DFT results

Task: estimate the AM05 result for omega-Ti (strained +3.6% in shear between [11-20] and [1-100]).
Answer: density of states within about 0.2 eV of the Fermi energy 1.011 states/eV per atom and average Fermi velocity 2.145 10⁵ m/s

Task: estimate the DFT (r2SCAN) result for LiGe2As3 (space group Imm2).
Answer: density of states within about 0.2 eV of the Fermi energy 0.049 states/eV per atom